## Li2AgCd in F-43m, (100) surface, 9.2 Å film
rev-vdW-DF2 results
remark: doubtful: it includes the strain energy of another functional's geometry
E_surf: 0.86 J m-2

## Al1 In1 P1 Sb1 in R3m, rhombohedral, neutral P vacancy, 28-atom cell
B3LYP results
remark: doubtful: the step to a band edge, which was taken from another method's bands, may not hold here
calculated largest eigenvalue gap in the neighborhood of the Fermi level: 0.518 eV
calculated energy separation between the highest filled and lowest empty states: 0.518 eV

## Cd2ZnSe3 in I-4m2
GGA-PBE results
enthalpy of formation: -0.65 eV/atom

## Al3 Ga2 Sb5 in Cm, monoclinic, (11-20)-oriented surface, 4.3 Å film
PET-MAD-S 1.6 (machine-learned potential) results
E_surf: 0.53 J m-2